Computed values

Task: estimate the DFT-r2SCAN result for an O atom (bonded to 1 Ga and 3 Zn; 3.68 Å from the defect) at an O vacancy holding one H (charge +1; as H on metal; the missing O was bonded to 1 Ga and 3 Zn; nearest metals Ga at 1.7 Å, Zn at 2.0 Å, Zn at 2.3 Å, Zn at 2.4 Å and Zn at 3.4 Å) in amorphous Ga-Zn oxide (Ga:Zn = 1:5) (remark: such values missed their lab check; a learned potential made the glass).
Answer: ¹⁷O QCC (C_Q) 2.00 MHz and electric field gradient asymmetry parameter 0.37

Q: What does DD-PBE0 + transition-state theory with r2SCAN prefactors give for V_OH defect (one H inside an O vacancy) in a-In-Ga-Zn-O with In:Ga:Zn = 2:1:2 (site mean) (remark: a learned potential made the glass; not checked against measurements; in r2SCAN it would probably ionise first at some sites)?
A: The base-10 logarithm of the transition-state-theory rate (per second) for metal-bound H to hydroxyl conversion over the lowest barrier, q = +1, 100 °C is -2.7 and the base-10 logarithm of the transition-state-theory rate (per second) for metal-bound H to hydroxyl conversion over the lowest barrier, q = +1, 250 °C is 1.8.

Task: estimate the PBEsol on r2SCAN geometries result for Cr migration by the vacancy mechanism in WC (P-6m2) (on W's site, paired with a vacancy of W) (remark: not checked against measurements; activation energies built on it missed their lab check).
Answer: barrier to migration parallel to the (001) plane 3.94 eV, upper bound on the migration barrier for three-dimensional diffusion 4.25 eV and highest saddle-point energy for solute jumps, relative to the most stable solute–vacancy pair 3.24 eV

Q: What does HSE06 on r2SCAN geometries give for an O atom (bonded to 4 In at 2.09 to 2.56 Å) in amorphous In-Ga oxide (In:Ga = 3:1) (defect-free, quenched sample 6) (remark: such values missed their lab check; a learned potential made the glass; the sign means little, as η is near 1)?
A: The ¹⁷O QCC (C_Q) is -2.60 MHz.

Q: What does RPBE + harmonic transition-state theory on rescaled rev-vdW-DF2 geometries and vibrations give for near-surface P out-diffusion in C54-TiSi2(111) (Si-terminated) (with a < b < c, P at 1.5 atoms/nm², initial state the most stable site at most 2.15 Å beneath the surface, final state the most stable surface site) (remark: not checked against measurements; the clean surface is partly reconstructed; a host atom moved far off its site; metastable, as a structure with a displaced host atom lies over 1 eV lower; the saddle leads to a state with a displaced host atom)?
A: The decimal logarithm of the rate constant k in reciprocal seconds at 200 °C is 6.0, the decimal logarithm of the rate constant k in reciprocal seconds at 300 °C is 7.2 and the decimal logarithm of the rate constant k in reciprocal seconds at 400 °C is 8.0.

Task: estimate the r2SCAN-D4/SMD//B3LYP-D4 result for the Sc-O bond-breaking step in the wet etch of Sc(OH)2(H2O)-OSi(OH)3 (cluster model of Sc silicate) by aqueous H2O2 (O-O bond retained) (with 3 extra explicit water molecules and 1 M etchant, route where the new group first attaches to the metal) (remark: this method missed its lab check; the metal has fewer neighbors than in many solids, so may react far more easily than its film; the metal may hold too few waters; ωB97M-V's barriers on metals are below measured ones; forms with a further bridge, which can be much lower, were left out).
Answer: ΔG‡ at 25 °C (maximum rise in G from the reactants or any prior on- or off-path minimum) 48.2 kJ mol⁻¹ and lg(k/s⁻¹) per bond from Eyring theory at 25 °C and c(etchant) = 1 mol/L 4.4

Q: What does DFT-r2SCAN give for an O atom (bonded to 1 In and 3 Ga; 2.51 Å from the defect) at an O vacancy holding two H (charge 0; as two H on metals; the missing O was bonded to 2 In and 2 Ga; nearest metals Ga at 2.2 Å, Ga at 2.2 Å, In at 2.3 Å, In at 2.8 Å and In at 3.4 Å) in amorphous oxide of In and Ga in the atomic ratio 1:1 (remark: not checked against measurements; a learned potential made the glass; with the core hole its sign may differ)?
A: The initial-state oxygen 1s core-electron binding energy minus its mean value in the film without defects is 0.73 eV and the initial-state O 1s core-level shift (CLS) from the same atom's binding energy in the pristine structure is 0.09 eV.

Q: What does ωB97X-D3(BJ) give for gaseous MoO2H(iPr-amd)⁻ (doublet, anion of: (N,N'-diisopropylacetamidinato)hydridodioxomolybdenum)?
A: The Hirshfeld spin density on the terminal H of the central Mo atom is 0.02 and the Hirshfeld spin population on the N,N'-diisopropylacetamidinato ligand is 0.10.

Task: estimate the r2SCAN with HSE06 band edges result for the point defect W_Hf in ordered Hf0.5Zr0.5O2 (Cmmm) (remark: a charge may not be stable; the carriers may be the host's own; a further charge may be stable).
Answer: q_min (lowest stable charge state) -3 e

Q: What does PW6B95-D3(BJ)//ωB97X-D3(BJ) give for the gas-phase protolysis Pt(MeCp)(CH3)2I + HI → Pt(MeCp)(CH3)I2 + CH4 (remark: the same calculation in ωB97M-V missed its lab check on transition metals' reaction enthalpies)?
A: The enthalpy of reaction at 298 K is -111.4 kJ mol⁻¹.

Q: What does DFT-r2SCAN give for monoclinic Ga$_2$O$_3$ (β phase, C2/m) with a substitutional Pb density of 6.3×10²⁰/cm³ (1.67% of the Ga lattice sites) (periodic array of neutral dopants, site beside 6 O, at the undoped r2SCAN lattice, site symmetry m) (remark: not checked against measurements; another form is close in energy, and other methods may prefer it)?
A: The ⟨Δa/a⟩ expected on full cell relaxation is 0.326 %, the relaxed-cell strain along a is 0.368 %, the Δb/b₀ on relaxing the cell is 0.405 %, the strain along a×b on full cell relaxation is 0.207 %, the relative change in lattice parameter per unit dopant concentration is 5.14 Å³ and the calculated change in Eg due only to the lattice strain from the dopants is -0.077 eV.

Q: What does PBEsol on r2SCAN geometries give for K dissolved in RuAl (ruthenium monoaluminide) (Pm-3m) (rich limits from the elemental reference phases or the onset of spontaneous vacancy formation, neglecting secondary compound phases) (remark: the same calculation in r2SCAN missed its lab check; may not be converged with the cell's size; this route is in doubt)?
A: The Q (V_Ru mechanism, equilibrium, Ru-rich, from the most stable site) is 3.68 eV and the Al-rich equilibrium activation enthalpy of diffusion via V_Ru, with its most stable site as the zero of energy is 2.42 eV.

Task: estimate the r2SCAN+rVV10//rev-vdW-DF2 result for acetylacetonate release MoO(acac)* → MoO* + acac* on molybdenum (321) (acac: acetylacetonate) (remark: the same calculation in rev-vdW-DF2 missed its lab check).
Answer: ETS − EIS, with the adsorbed reactant as initial state 0.77 eV

Task: estimate the DFT-r2SCAN result for an O atom (bonded to 2 In and 1 Zn; 3.63 Å from the defect) at interstitial H (charge -1; as a hydroxyl; nearest metals Zn at 2.5 Å, Zn at 2.7 Å, In at 2.7 Å, In at 3.0 Å and In at 3.0 Å) in amorphous oxide of In and Zn in the atomic ratio 2:1 (remark: not checked against measurements; a learned potential made the glass; the structure isn't a minimum in HSE06; it may ionize in a larger cell; metals trap two of the electrons, and in HSE06 such forms are almost never as stable as charge +1; includes a lasting rearrangement of the glass; without the cell's charged background, about 0.2 eV higher per unit of positive charge; with the core hole its sign may differ).
Answer: initial-state oxygen 1s core-electron binding energy minus its mean value in the film without defects -0.06 eV and initial-state O 1s core-level shift (CLS) from the same atom's binding energy in the pristine structure -0.01 eV

Task: estimate the PBE0-D3(BJ)/SMD//B3LYP-D4 result for aqueous-phase Si–Si bond scission by water (aided by NH3) in the SiH2F-SiH3 cluster model of Si (3 extra explicit H2O, [etchant] = 1 M, associative pathway) (remark: this method missed its lab check; the change with temperature is unreliable).
Answer: lg(k/s⁻¹) per bond from Eyring theory at 80 °C and c(etchant) = 1 mol/L 5.4

Task: estimate the PBEsol ΔSCF on HSE06 geometries result for an In atom (bonded to 6 O at 2.06 to 2.43 Å; 2.4 Å from the defect's centre; 5.3 Å into the amorphous InGa3Zn2O8 from the other interface) at an O vacancy (charge +2; 6.5 Å into the amorphous InGa3Zn2O8 from the interface) in a stack of amorphous Al2O3 on amorphous InGa3Zn2O8 (remark: atoms' shifts narrowly missed their lab check; one small model of the interface; includes a wider rearrangement of the stack; atoms move off their sites).
Answer: In 3d core-level shift relative to the same atom in the defect-free structure 0.41 eV, initial-state part of the defect-induced In 3d BE shift (same atom, with vs. without the defect) 0.40 eV and screening part of the defect-induced In 3d core-level shift (same atom, with vs. without the defect) 0.01 eV

Q: What does r2SCAN+rVV10 on rescaled PBEsol geometries give for a kink in the A-type step on the (111) surface of Al (aluminium) (Fm-3m) (calculated on vicinal (659) with 9.4 Å wide terraces and a kink–kink distance of 9.9 Å, no reconstruction) (remark: this method missed its lab check; not converged with the slab's thickness or the k-mesh)?
A: The kink formation energy Ek is 76 meV, the inverse linear density of thermal kinks estimated at 25 °C with no kink–kink interaction is 3.0 nm, the inverse linear density of thermal kinks estimated at 200 °C with no kink–kink interaction is 1.2 nm and the inverse linear density of thermal kinks estimated at 400 °C with no kink–kink interaction is 0.81 nm.

Q: What does ωB97M-V//ωB97X-D3(BJ) give for gaseous Co(CO)(NO)(NMe3) (name: carbonyl(nitrosyl)(trimethylamine)cobalt) (remark: spin-contaminated)?
A: The Co 3d contribution to the orbital occupied by the extra electron at the optimized anion geometry is 94 % and the r.m.s. radius of the attached electron's orbital in the geometry-optimised anion is 0.9 angstrom.

Task: estimate the DFT-PBEsol result for the band of the antisymmetric Si-O stretch of O bonded to C and Si (mixed with the skeletal bend at Si bonded to C, N and two O; one mode per cell) at the reacting site after the step N-H* + Si(nPr)(OMe)3 → N-Si(nPr)(OMe)2* + MeOH on β-Si3N4(0001) with 6.0 NH2 and 6.0 NH per nm² (1.5 nm² cell) (remark: not checked against measurements; the product may have lower forms).
Answer: IIR per cell (E ⊥ surface) 7.9 km/mol

Task: estimate the binary-encounter-Bethe (BEB) theory on Hartree-Fock orbitals with an ωB97M-V threshold result for gaseous SnF(OH) (name: fluoro(hydroxo)tin) (remark: this method missed its lab check).
Answer: peak electron-impact TICS 6.09 Å²

Task: estimate the r2SCAN+rVV10 result for I-covered Au(100) at a coverage of 8.9 I atoms/nm², starting from the clean surface (periodic surface cell, 1.34 nm² in area) (remark: a rebuilt layer, which a real surface needn't reach).
Answer: q_I from Bader charge analysis, averaged over added I with 2 Au in the first coordination shell -0.08 e and mean length of the I-Au bonds formed by added I with Au coordination number 2 2.743 angstrom

Q: What does LAK on r2SCAN geometries give for an O atom (bonded to 3 Ga; 3.43 Å from the defect) at interstitial H (charge +1; as a hydroxyl; nearest metals Ga at 2.4 Å, Ga at 2.4 Å, Ga at 2.8 Å, Zn at 3.0 Å and Ga at 3.1 Å) in amorphous multicomponent oxide with In, Ga and Zn cations in a mole ratio of 1:4:1 (remark: such values missed their lab check; a learned potential made the glass)?
A: The ¹⁷O QCC (C_Q) is 5.84 MHz.

Task: estimate the r2SCAN + one-dimensional multiphonon theory with HSE06 coupling result for V_O–S_O in β-gallia (3-fold Ga-coordinated O site (mean distance 1.91 Å) and 3-fold Ga-coordinated O site (mean distance 1.87 Å), total magnetic moment 1 μB for q = +1 and 0 μB for q = 0, metastable configuration for q = +1) (remark: one charge is never the lowest (negative U); other routes probably dominate; such values missed their lab check badly, and real capture can be far faster).
Answer: direct NMP electron capture cross section, 300 K, charge state +1 3.2e-14 cm²

Q: What does optB88-vdW//rev-vdW-DF2 give for atomic Ir adsorbed on Al/Ir-terminated IrAl(110) precovered with 15.6 Al per nm² (1.02 nm² cell) (remark: the same calculation in rev-vdW-DF2 missed its lab check on clean surfaces)?
A: The formation energy with respect to Ir(s) is -0.10 eV and the adsorption energy penalty vs. the clean surface (positive = weaker binding) is -1.65 eV.